PBEsol predicts that MnHfF6 (manganese hafnium fluoride) [R-3, no. 148] has a C44 of 25.94 GPa, a highest spin magnetic moment among all atomic sites of 4.370 μ_B, a Voigt-Reuss-Hill Poisson ratio ν_VRH of 0.031, a longitudinal acoustic velocity (polycrystalline average) of 3.026 km/s, a polycrystalline transverse sound velocity of 2.105 km/s and a Debye temperature from elastic constants of 264.3 K. PET-MAD-S 1.6 (machine-learned potential) gives CaPdBN [P4/nmm] a C44 of 60.85 GPa, a Voigt-Reuss-Hill Poisson ratio ν_VRH of 0.275, a longitudinal acoustic velocity (polycrystalline average) of 6.246 km/s, a polycrystalline transverse sound velocity of 3.480 km/s and a Debye temperature from elastic constants of 485.4 K. PET-OMat-S (machine-learned potential) gives FeCoPt4Ni4 intermetallic [P4mm, no. 99] a C44 of 108.8 GPa, a Voigt-Reuss-Hill Poisson ratio ν_VRH of 0.317, a longitudinal acoustic velocity (polycrystalline average) of 4.571 km/s, a polycrystalline transverse sound velocity of 2.364 km/s and a Debye temperature from elastic constants of 335.3 K. PBEsol predicts that Hg2Zn3Se4Te [R3m] has a C44 of 17.67 GPa, a Voigt-Reuss-Hill Poisson ratio ν_VRH of 0.339, a longitudinal acoustic velocity (polycrystalline average) of 3.501 km/s, a polycrystalline transverse sound velocity of 1.728 km/s and a Debye temperature from elastic constants of 195.0 K. PET-OMAD-S (machine-learned potential) gives TaWAu intermetallic [P4/nmm, no. 129] a C44 of 97.85 GPa, a Voigt-Reuss-Hill Poisson ratio ν_VRH of 0.345, a longitudinal acoustic velocity (polycrystalline average) of 4.281 km/s, a polycrystalline transverse sound velocity of 2.081 km/s and a Debye temperature from elastic constants of 272.9 K. PET-OMAD-S (machine-learned potential) gives RuRh2Pt intermetallic [I-4m2, no. 119] a C44 of 204.3 GPa, a Voigt-Reuss-Hill Poisson ratio ν_VRH of 0.254, a longitudinal acoustic velocity (polycrystalline average) of 5.957 km/s, a polycrystalline transverse sound velocity of 3.422 km/s and a Debye temperature from elastic constants of 471.9 K. SevenNet-l3i5 (machine-learned potential) gives Zr3O2 [R-3c] a C44 of 62.27 GPa, a Voigt-Reuss-Hill Poisson ratio ν_VRH of 0.371, a longitudinal acoustic velocity (polycrystalline average) of 6.706 km/s, a polycrystalline transverse sound velocity of 3.034 km/s and a Debye temperature from elastic constants of 417.1 K. SevenNet-0 (machine-learned potential) gives Ti2In intermetallic [P63/mmc, no. 194] a C44 of 13.38 GPa, a Voigt-Reuss-Hill Poisson ratio ν_VRH of 0.416, a longitudinal acoustic velocity (polycrystalline average) of 4.796 km/s, a polycrystalline transverse sound velocity of 1.823 km/s and a Debye temperature from elastic constants of 232.8 K. PET-MAD-S 1.6 (machine-learned potential) predicts that Cd3Mg2SSe4 [R3m, no. 160] has a C44 of 14.88 GPa, a Voigt-Reuss-Hill Poisson ratio ν_VRH of 0.350, a longitudinal acoustic velocity (polycrystalline average) of 4.017 km/s, a polycrystalline transverse sound velocity of 1.931 km/s and a Debye temperature from elastic constants of 215.3 K. SevenNet-l3i5 (machine-learned potential) predicts that AuAg3In [R3m] has a C44 of 7.76 GPa, a Voigt-Reuss-Hill Poisson ratio ν_VRH of 0.452, a longitudinal acoustic velocity (polycrystalline average) of 2.821 km/s, a polycrystalline transverse sound velocity of 0.834 km/s and a Debye temperature from elastic constants of 105.7 K. PET-MAD-S 1.6 (machine-learned potential) predicts that Y2Pd6Si (yttrium palladium silicide) [R-3m, no. 166] has a C44 of 40.83 GPa, a maximum zone-centre vibrational frequency of the computational cell of 432.5 cm^-1, a Voigt-Reuss-Hill Poisson ratio ν_VRH of 0.360, a longitudinal acoustic velocity (polycrystalline average) of 4.632 km/s, a polycrystalline transverse sound velocity of 2.163 km/s and a Debye temperature from elastic constants of 279.1 K. SOGGA11 predicts that RbNa2Au3Bi2 intermetallic [R-3m, no. 166] has a C44 of 17.66 GPa, a Voigt-Reuss-Hill Poisson ratio ν_VRH of 0.249, a longitudinal acoustic velocity (polycrystalline average) of 2.239 km/s, a polycrystalline transverse sound velocity of 1.295 km/s and a Debye temperature from elastic constants of 138.4 K.